Calculated properties

Within r2SCAN, Cl substituting for Ti at the coincidence interface of C54 TiSi2(001) with Ru(0001) (one solute atom every 0.79 nm², ruthenium strained 2% and 1.4% to fit a 1:3 ratio of surface cells at 29.9° rotation, in the setting with a shortest and c longest) (remark: this method missed its lab check; an idealized interface, with no sites tried inside the Ru; the conductor would break within itself first) is found to have a Rice-Wang change in the work of separation per solute atom (negative if embrittling) (solute on the TiSi2 fracture surface) of -5.77 eV and a change in the work of separation per area (solute on the TiSi2 fracture surface) of -1.18 J/m².
Si substituting for Al at the Σ5 (310)[001] symmetric tilt grain boundary in NiAl with the CsCl structure (one impurity atom per 0.78 nm²) was studied in RPBE (remark: not checked against measurements), where its Rice-Wang change in the work of separation per solute atom (negative if embrittling) (solute at its most stable site on either fracture surface) equals -0.27 eV.
interstitial O at the Σ5 (310)[001] symmetric tilt grain boundary in fluorite NiSi<sub>2</sub> (one impurity atom per 0.92 nm²) was studied in RPBE (remark: not checked against measurements; the fracture surfaces are metastable; the cut leaves faces that lie above the crystal's plain ones), where its Rice-Wang change in the work of separation per solute atom (negative if embrittling) (solute at its most stable site on either fracture surface) equals -1.02 eV.
Within r2SCAN, Re impurity at the bcc-Mo Σ13(431)[-111] STGB (one impurity atom per 1.01 nm²) (remark: only its sign was checked against measurements) is found to have a Rice-Wang change in the work of separation per solute atom (negative if embrittling) (solute at its most stable site on either fracture surface) of 0.26 eV and a change in the work of separation per area (solute at its most stable site on either fracture surface) of 0.04 J/m².
N at the (10-13)[1-210] symmetric tilt grain boundary in hcp Ru (one solute atom per 0.67 nm²) was studied in RPBE (remark: only its sign in r2SCAN was checked against measurements), where its Rice-Wang change in the work of separation per solute atom (negative if embrittling) (solute at its most stable site on either fracture surface) equals -1.41 eV.
Within r2SCAN, substitutional Cl on the Co sublattice at the Σ5 (310)/[001] STGB in fluorite CoSi<sub>2</sub> (one impurity atom per 0.89 nm²) (remark: not checked against measurements; the host has moments that may be an artifact; the fracture surfaces are metastable) is found to have a Rice-Wang change in the work of separation per solute atom (negative if embrittling) (solute at its most stable site on either fracture surface) of -5.02 eV, a change in the work of separation per area (solute at its most stable site on either fracture surface) of -0.90 J/m² and a free-surface segregation energy from a substitutional site in bulk CoSi2 (negative if bound) (solute at its most stable site on either fracture surface) of -5.77 eV.
Within RPBE, chlorine on Al sites in the RuAl(110) / Si-terminated 3C-SiC(111) coincidence interface (areal solute density 1/1.64 nm⁻², commensurate 13:20 surface cells, θ = 16.1°, ε(SiC) = 0.8%, -1.3%) (remark: the same calculation in r2SCAN missed its lab check; an idealized interface, with no sites tried inside the SiC; includes a transfer of charge that parted faces wouldn't have) is found to have a Rice-Wang change in the work of separation per solute atom (negative if embrittling) (solute on the SiC fracture surface) of -2.16 eV.
an interstitial hydrogen atom at the commensurate interface between tetragonal MoSi<sub>2</sub>(110) and the N-terminated (0001) surface of WC-type TaN (areal solute density 1/0.71 nm⁻², commensurate 4:9 surface cells, θ = 0.1°, ε(TaN) = 2.8%, 2.5%) was studied in RPBE (remark: the same calculation in r2SCAN missed its lab check; an idealized interface, with no sites tried inside the TaN; the fracture surfaces are metastable), where its Rice-Wang change in the work of separation per solute atom (negative if embrittling) (solute on the MoSi2 fracture surface) equals -0.03 eV.
Within PBEsol, fluorine incorporated interstitially at the coincidence phase boundary between (001)-oriented TiSi<sub>2</sub> in the C54 structure and Ti-terminated, (111)-oriented TiN (solute coverage of one atom per 1.38 nm², surface unit cells matched 7:19, relative rotation 4.2°, -3.1% and -3.6% strain on TiN, a < b < c setting) (remark: the same calculation in r2SCAN missed its lab check; an idealized interface, with no sites tried inside the TiN; the host has moments that may be an artifact; the interface was relaxed in a higher electronic state; the conductor would break within itself first) is found to have a Rice-Wang change in the work of separation per solute atom (negative if embrittling) (solute on the TiN fracture surface) of -2.66 eV.
P at the Σ5 (310)[001] symmetric tilt grain boundary in fcc Cu (one solute atom per 0.81 nm²) was studied in PBEsol (remark: only its sign in r2SCAN was checked against measurements), where its Rice-Wang change in the work of separation per solute atom (negative if embrittling) (solute left where the cleavage finds it) equals -0.51 eV.
B solute at the Σ5(310)[001] STGB in fcc Rh (one impurity atom per 0.91 nm²) was studied in PBEsol (remark: only its sign in r2SCAN was checked against measurements), where its Rice-Wang change in the work of separation per solute atom (negative if embrittling) (solute at its most stable site on either fracture surface) equals 0.14 eV.
Within RPBE, Nb at the coincidence interface of Mo(110) with Ti-terminated TiN(111) (one solute atom per 0.98 nm², matched at 14:13 surface cells, rotated by 0.8°, TiN strained by 0.2% and -2.7%) (remark: the same calculation in r2SCAN missed its lab check; an idealized interface, with no sites tried inside the TiN) is found to have a Rice-Wang change in the work of separation per solute atom (negative if embrittling) (solute on the Mo fracture surface) of -0.23 eV.
fcc Ir Σ5 (001) twist grain boundary containing Mn (one impurity atom per 0.74 nm²) was studied in PBEsol (remark: only its sign in r2SCAN was checked against measurements), where its Rice-Wang change in the work of separation per solute atom (negative if embrittling) (solute at its most stable site on either fracture surface) equals 0.07 eV.
Within PBEsol, Cl substituting for Co at the coincidence interface of Si-terminated CoSi2(111) with Ru(0001) (one solute per 0.86 nm² of interface, lattice-matched at 7:13 surface cells with a 5.2° twist, mismatch strain of 2% and 2% taken up by Ru) (remark: the same calculation in r2SCAN missed its lab check; an idealized interface, with no sites tried inside the Ru; the conductor would break within itself first) is found to have a Rice-Wang change in the work of separation per solute atom (negative if embrittling) (solute on the CoSi2 fracture surface) of -2.67 eV.
Within RPBE, Si substituting for Cu at the coincidence interface of Al-terminated θ-CuAl2(001) with O-terminated α-quartz SiO2(0001) (one solute atom per 1.08 nm², matched at 3:5 surface cells, rotated by 15°, SiO2 strained by 3.5% and -0.4%) (remark: the same calculation in r2SCAN missed its lab check; an idealized interface, with no sites tried inside the SiO2; the partner has distorted; the conductor would break within itself first; the fracture surfaces are metastable; the bare oxygen-rich face may have a lower form) is found to have a Rice-Wang change in the work of separation per solute atom (negative if embrittling) (solute on the CuAl2 fracture surface) of 0.11 eV.
Within RPBE, Cl at the Mo(110)/TaN(0001) coincidence interface with Ta-terminated WC-type TaN (areal solute density 1/1.05 nm⁻², commensurate 15:14 surface cells, θ = 0.4°, ε(TaN) = 1.4%, -0.7%) (remark: the same calculation in r2SCAN missed its lab check; an idealized interface, with no sites tried inside the TaN) is found to have a Rice-Wang change in the work of separation per solute atom (negative if embrittling) (solute on the Mo fracture surface) of -5.51 eV.
Within RPBE, the Mn_Si substitutional defect at the (011) twin boundary in MnP-type NiSi (one impurity atom per 0.66 nm²) (remark: not checked against measurements) is found to have a Rice-Wang change in the work of separation per solute atom (negative if embrittling) (solute at its most stable site on either fracture surface) of -0.43 eV.
Within PBEsol, S substituting for Si at the coincidence interface of tetragonal MoSi2(110) with Si-terminated 3C-SiC(111) (one solute atom per 0.71 nm², matched at 4:9 surface cells, rotated by 0.1°, SiC strained by -2% and -2.3%) (remark: the same calculation in r2SCAN missed its lab check; an idealized interface, with no sites tried inside the SiC; includes a transfer of charge that parted faces wouldn't have) is found to have a Rice-Wang change in the work of separation per solute atom (negative if embrittling) (solute on the SiC fracture surface) of -1.14 eV.
Within RPBE, S segregated to the coincidence interface between Cu(001) and TiN(001) (areal solute density 1/0.83 nm⁻², commensurate 13:9 surface cells, θ = 33.7°, ε(TiN) = 1.5%, 1.5%) (remark: the same calculation in r2SCAN missed its lab check; an idealized interface, with no sites tried inside the TiN) is found to have a Rice-Wang change in the work of separation per solute atom (negative if embrittling) (solute on the TiN fracture surface) of -0.20 eV.
Within PBEsol, Cu at the Mo/β-Si<sub>3</sub>N<sub>4</sub> coincidence phase boundary, (110) plane of Mo against (0001) plane of β-Si<sub>3</sub>N<sub>4</sub> (areal solute density 1/1.05 nm⁻², commensurate 15:2 surface cells, θ = 19.5°, ε(Si<sub>3</sub>N<sub>4</sub>) = 3.6%, 1.5%) (remark: the same calculation in r2SCAN missed its lab check; an idealized interface, with no sites tried inside the Si3N4; the fracture surfaces are metastable) is found to have a Rice-Wang change in the work of separation per solute atom (negative if embrittling) (solute on the Mo fracture surface) of 0.37 eV.
interstitial O at the coincidence interface of tetragonal MoSi2(110) with two sheets of graphene (one solute atom per 0.71 nm², matched at 4:13 surface cells, rotated by 13.9°, graphene strained by 2.1% and 1.8%) was studied in r2SCAN+rVV10 (remark: the same calculation in r2SCAN missed its lab check; an idealized interface, with no sites tried inside the graphene), where its Rice-Wang change in the work of separation per solute atom (negative if embrittling) (solute on the graphene fracture surface) equals 4.18 eV and its change in the work of separation per area (solute on the graphene fracture surface) equals 0.95 J/m².
Within RPBE, an interstitial N atom at the Σ5 (310)[001] symmetric tilt boundary of L1₂ Al<sub>3</sub>Sc (one impurity atom per 1.06 nm²) (remark: not checked against measurements) is found to have a Rice-Wang change in the work of separation per solute atom (negative if embrittling) (solute left where the cleavage finds it) of 0.08 eV.
Within r2SCAN, N interstitial at the coincidence-site-lattice interface between RuAl(110) and Ta-terminated TaN(0001) with the WC structure (areal solute density 1/1.51 nm⁻², commensurate 6:10 surface cells, θ = 24.7°, ε(TaN) = 1.6%, -0.5%) (remark: this method missed its lab check; an idealized interface, with no sites tried inside the TaN; its electronic state is unsure; the host has moments that may be an artifact; the conductor would break within itself first) is found to have a Rice-Wang change in the work of separation per solute atom (negative if embrittling) (solute on the RuAl fracture surface) of 0.15 eV and a change in the work of separation per area (solute on the RuAl fracture surface) of 0.02 J/m².
interstitial carbon at the (211) twin boundary in C11b WSi<sub>2</sub> (one impurity atom per 0.85 nm²) was studied in PBEsol (remark: not checked against measurements), where its Rice-Wang change in the work of separation per solute atom (negative if embrittling) (solute left where the cleavage finds it) equals -0.69 eV.